Calculated properties

Within PBE0-D3(BJ), the gas-phase reaction GeBr3 → GeBr2 + Br is found to have a Ge-Br bond distance to the departing ligand in the reactant complex of 2.312 Å, a total WMBO to the leaving ligand of 0.99, a compliance-based force constant of the bond that breaks of 183 N/m, an atoms-in-molecules (AIM) charge on the leaving ligand in the reactant of -0.41 e and an electronic dissociation energy with fragments kept at their geometries in the reactant of 176 kJ/mol.